According to r2SCAN+rVV10//rev-vdW-DF2, the reaction Ru(EtCp)(dmpd)* → Ru(dmpd)* + (EtCp)* on Ru(10-15) precovered with 5.9 O per nm² (1.69 nm² cell, dmpd: 2,4-dimethylpentadienyl) (remark: the same calculation in rev-vdW-DF2 missed its lab check on clean surfaces' barriers; the barrier may be far too high, as the path may not begin at the reactant's lowest pose; the layer rearranges into a higher form than its reference, and a lower one may exist; the search may have missed a lower arrangement of the layer; the clean surface's value is doubtful) has an energy of the transition state less that on the clean surface, both relative to the gas of 3.81 eV.